Calculated properties

Calculations on TiGe₂O₆ [C2] (at the lattice parameters of TiSi₂O₆) with DFT-PBEsol (remark: doubtful) yield a directionally averaged hole effective mass (harmonic mean) of 3.736 mₑ.
With GFN1-xTB (tight binding), we obtain for Ru ((101̄0) plane strained biaxially by +3%) a lowest ω_opt(Γ) (< 0 if imaginary) of 117.4 cm-1.
Calculations on CoFe2O4 [Fd-3m] with PBE+U yield a maximum local spin moment of 4.210 μ_B.
Calculations on Ba2SnTiO6 [P4/mmm] (started as Pmm2) with DFT (r2SCAN) yield an energy relative to the P4/mmm phase of 0.03 meV per atom.
With PBE+D4, we obtain for H4AsF [P63mc] a CBM effective mass of 0.60 mₑ.
With LDA+U, we obtain for rutile MnF2 [P42/mnm] (+3.6% biaxial strain in the (001) plane) (remark: not the ground state; without LO-TO splitting) a highest optical phonon frequency at Γ of 463 cm-1. As measured, unstrained MnF2 (rutile, P42/mnm) has a highest zone-centre phonon of 476 cm⁻¹ (single crystal, 298 K, B2g, highest Raman-active mode; infrared modes not listed, Raman scattering).
Calculations on Zr₄InAlN₂ [P6̄m2] ((0001) plane strained biaxially by +2%) with DFT-PBE yield a near-Fermi-level density of states (DOS, window half-width ≈ 0.2 eV) of 0.381 states/eV per atom.
Calculations on Ru₃Ir₂Co [P3̄m1] (under uniaxial strain of -0.75% in the [0001] direction) with PW91 yield a net spin moment of 0.2 μB per atom.
With DFT-PBE, we obtain for 8H-SiC (biaxially strained by +1.5% in the (0001) plane, cell otherwise fixed) a strain energy of 7.551 meV per atom and a mean biaxial stress (tension positive) of 8.240 GPa.
With DFT-PBE, we obtain for TiCrS₂ [P3̄m1] (remark: doubtful) a near-Fermi-level density of states (DOS, window half-width ≈ 0.2 eV) of 0.699 states/eV per atom.
Calculations on TaMo₃ [Cmmm] with DFT (LDA) yield a near-Fermi-level density of states (DOS, window half-width ≈ 0.2 eV) of 0.471 states/eV per atom and a mean Fermi speed of 7.226 10⁵ m/s.
With DFT-PBEsol, we obtain for Co₂Ag₃Cu [P2/m] (+1.5% [100]/[010] shear strain) a mean nearest-neighbor separation of 2.562 angstrom, a distance from silver to the closest atom in its first coordination shell of 2.617 angstrom and a maximum first-shell Ag–neighbour separation r_max of 2.845 angstrom.
With DFT-PBE, we obtain for TiVSi₂ [Cmmm] (pressure: 4 GPa) a volume per atom of 13 A^3/atom.
Calculations on ordered Mg₀.₅Zn₀.₅O [R3̄m] (under uniaxial strain of -2% in the [0001] direction) with DFT-PBEsol yield a strain energy of 3.373 meV per atom and a uniaxial normal stress (compression negative) of -5.428 GPa.
With DFT-PBEsol, we obtain for TiTa₂NbC₄ [P2/m] ((001) plane strained biaxially by -0.75%) a calculated energy gap of 0.0 eV.
With MEAM (force field), we obtain for gamma-CuTi-type ZrAg an elastic stiffness coefficient c44 of 49.69 GPa, a Poisson's ratio (Hill) of 0.372, a longitudinal wave velocity of the polycrystalline aggregate of 4.136 km s⁻¹, a transverse elastic wave velocity in the polycrystal of 1.870 km s⁻¹ and an elastic Debye temperature θ_D of 231.4 K.
Calculations on BaCaRe₂H₁₈ [P3̄m1] (under uniaxial strain of +2.4% in the [0001] direction) with DFT-PBE yield a calculated lowest direct band-gap energy E_dir of 3.566 eV.
Calculations on Pd3In2PCl [R3m] with SevenNet-l3i5 (machine-learned potential) (remark: without LO-TO splitting) yield a highest optical phonon frequency at Γ of 388 cm-1.
Calculations on M'-LuTaO4 [P2/c] (+2% uniaxial strain along [010]) with DFT-PBEsol yield a calculated lowest direct band-gap energy E_dir of 4.363 eV.
With vdW-DF-cx, we obtain for Ba₂SrSn₃O₉ [P2/m] (at the lattice parameters of Ba₂SrTi₃O₉) a CBM effective mass of 0.23 mₑ.
With HSE06@PBE, we obtain for Hf₂ZrS₆ [R3̄] ((0001) plane strained biaxially by -1%) a calculated energy gap of 1.6 eV.
Calculations on Cs₂PtC₂ [P3̄m1] ((101̄0) plane strained biaxially by -2.25%) with AM05 yield a strain energy of 14.93 meV per atom and a mean biaxial stress (tension positive) of -3.372 GPa.
With DFT-PBE, we obtain for spinel CdAl₂S₄ an enthalpy of formation of -1.0 eV atom⁻¹.
With r2SCAN+D3(BJ), we obtain for InGaAl2O6 [R3] a volume per atom of 10 A^3/atom.
With DFT (LDA), we obtain for Ge₂Sc₂S₅ [P3̄m1] a CBM effective mass of 0.36 mₑ.
With PBEsol0, we obtain for SnMoS₄ [P6̄m2] ((0001) plane strained biaxially by -2.4%) a calculated lowest direct band-gap energy E_dir of 2.627 eV.
With DFT-PBE, we obtain for 3C-GeC ((001) plane strained biaxially by +1%) a volume per atom of 12 A^3/atom.
Calculations on Ti₃PtS₈ [R3̄m] with PET-MAD-S 1.6 (machine-learned potential) yield an enthalpy of formation of -1.2 eV atom⁻¹.
Calculations on NiSi2 [Fm-3m] (at 12 GPa) with DFT (r2SCAN) yield a near-Fermi-level density of states (DOS, window half-width ≈ 0.2 eV) of 0.265 states/eV per atom and a mean Fermi speed of 6.983 10⁵ m/s.
With DFT-PBEsol, we obtain for TiSi6C7 [R3m] (+1.5% biaxial strain in the (0001) plane) a directionally averaged hole effective mass (harmonic mean) of 3.104 mₑ, a strain energy of 7.699 meV per atom and a mean biaxial stress (tension positive) of 7.551 GPa.
With DFT-PBEsol, we obtain for In₂AlPAs₂ [Imm2] (+3% [010]/[001] shear strain) a calculated energy gap of 0.5 eV.
Calculations on SrTiO₃ [R3m] with GW (G₀W₀@LDA) yield a calculated energy gap of 3.5 eV. As measured, SrTiO3 (perovskite, Pm-3m) has a band gap of 3.25 eV (indirect).